Computed values

formula, space group, system, theory, remark, result
Al4NP2Sb, No. 115, +1.6% biaxial strain in the (110) plane, SOGGA, without LO-TO splitting, maximum zone-center phonon frequency (no LO-TO splitting) 466 cm⁻¹
Hg3Zn3Se4Te2, No. 8, -, B1WC, -, theoretical E_gap 0.68 eV
Au2SiSe3, No. 44, -, r2SCAN, -, theoretical E_gap 0.00 eV
Sr2NiCuP2, P-6m2, -, PBEsol, -, volume per atom 19.7 Å³ per atom